## Zr2GeO6 (P-1, triclinic)
r²SCAN results
average volume per atom: 10.9 Å³/atom